Calculated properties

[r²SCAN] HfTi2N3 (#194): ρ = 8.59 g cm⁻³, decomposition energy ΔEd (compound minus competing phases) = 45 meV/atom, atomisation energy per atom = 6.91 eV atom⁻¹, N(EF) = 0.39 per eV per atom
[GGA-PBEsol] TiW3 (#225): ρ = 16.05 g cm⁻³, decomposition energy ΔEd (compound minus competing phases) = 24 meV/atom, N(EF) = 0.79 per eV per atom